Calculated properties

## tetragonal Ti5TaSb2 (P-4m2, tetragonal)
r2SCAN results
average volume per atom: 17.9 Å3/atom

## monoclinic Ba2InSn2 (C2/m, monoclinic)
r2SCAN results
average volume per atom: 36.0 Å3/atom

## triclinic Gd2SiO4(CO3) (P-1, triclinic)
r2SCAN results
average volume per atom: 11.8 Å3/atom

## Fe3Co8Ga5 (R-3m)
r2SCAN results
average volume per atom: 11.5 Å3/atom

## monoclinic KBa2TcO6 (P21/c, monoclinic)
r2SCAN results
average volume per atom: 16.2 Å3/atom

## cubic Ca2ZnSn (Fm-3m, cubic)
r2SCAN results
average volume per atom: 26.5 Å3/atom

## tetragonal ordered LaGa0.5Al0.5 (P4/mmm, tetragonal)
r2SCAN results
average volume per atom: 27.3 Å3/atom

## hexagonal Hf6Sb2As (P-62m, hexagonal)
r2SCAN results
average volume per atom: 20.9 Å3/atom